Computed values

When the reaction C4H7O2* + H* → nPrCOOH at a full inhibitor layer of butanoic acid (bound by nPrCOOH + OH* → C4H7O2* + H2O; 4.5 per nm²) on amorphous Al$_{2}$O$_{3}$ film surface with an areal OH density of 7.2/nm² (supercell area of 1.11 nm²) is calculated with transition-state theory on rev-vdW-DF2//r2SCAN+rVV10 (remark: r2SCAN+rVV10 missed its lab check on layers' densities and losses; one patch of a glass that a learned potential made; the slab has a lower form), the Arrhenius activation energy of the forward reaction (250 °C) is 1.19 eV, the log10 of the rate constant of the forward reaction in s⁻¹ (250 °C) is 1.8 and the log10 of the reverse rate constant in s⁻¹ (250 °C) is 10.5.